crystal	symmetry	system	functional	result
Cu4Se5S	Pmmn	(021) surface	DFT (r2SCAN)	E<sub>surf</sub> 0.31 J m-2
Hf2TiO6	P21/c	-	DFT (r2SCAN)	formation energy from the elements -3.61 eV/atom
ordered K<sub>0.5</sub>Na<sub>0.5</sub>GaTi<sub>2</sub>O<sub>6</sub>	C2/c	-	r²SCAN+rVV10	formation energy from the elements -2.86 eV/atom
Rb2PuO4	I4/mmm	-	DFT (r2SCAN)	magnetization M 0.00 μB per atom